Simulation summary

When the Sr-Zn-Al compound Sr3Zn2Al2 in Immm, #71 is calculated with r2SCAN meta-GGA, the ΔE_f is -0.20 eV/atom. When lithium strontium silicide (LiSrSi3) in I4mm, #107 is calculated with r2SCAN meta-GGA, the mean atomic volume is 19.2 Å³ per atom. We ran r2SCAN meta-GGA on the Y-Os-Ir compound YOs2Ir3 in P6/mmm, #191 and found that its magnetic moment per atom is 0.48 Bohr magnetons per atom. We ran DFT (PBE) on chromium hafnium oxide (CrHf2O6) in P42/mnm, #136 and found that its crystallographic density D_x is 7.92 g/cc, its formation energy with respect to competing phases is 113 meV per atom, its cohesive energy is 6.80 eV/atom and its N(E_F) is 0.35 per eV per atom. We ran r2SCAN+U on Li5Fe2O7 in P-1 and found that its magnetic moment per atom is 0.00 Bohr magnetons per atom. When lanthanum yttrium copper germanide (LaYCu2Ge2) in P-3m1, #164 is calculated with r2SCAN meta-GGA, the mean atomic volume is 20.5 Å³ per atom. When barium niobium molybdenum oxide (Ba2NbMoO6) in Fm-3m, #225 is calculated with HSE06 hybrid DFT, the magnetic moment per atom is 0.00 Bohr magnetons per atom. When lutetium hafnium niobium oxide (Lu3Hf4Nb3O20) in C2/c, #15 is calculated with r2SCANh, the ΔE_f is -3.58 eV/atom.